Calculated properties

## SrSiTeO6 [P312, #149]
r²SCAN results
calculated least direct gap: 4.50 eV
calculated band gap with spin-orbit coupling: 4.27 eV

## Li6GeBr8 [Fm-3m, #225]
r²SCAN results
mean phonon frequency (Li): 192 cm-1
mean phonon frequency (Ge): 116 cm-1
mean phonon frequency (Br): 88 cm-1

## GeP2Se6 [R3, #146]
r²SCAN and r²SCAN+rVV10 results
remark: signs depend on the cell's orientation
ions' part of the Pockels coefficient (r33): 0.90 pm/V
ions' part of the Pockels coefficient (r11): -0.04 pm/V
ions' part of the Pockels coefficient (r22): -0.29 pm/V
ions' part of the Pockels coefficient (r13): 0.11 pm/V
ions' part of the Pockels coefficient (r51): 0.23 pm/V
ions' part of the Pockels coefficient (r41): -0.01 pm/V

## barium iron oxide BaFe4O7 [P63/m, #176], T = 600 K
r²SCAN+U results
frequency below which heat is carried in 100 nm grains (50%): 67 cm-1
frequency below which heat is carried in 100 nm grains (90%): 276 cm-1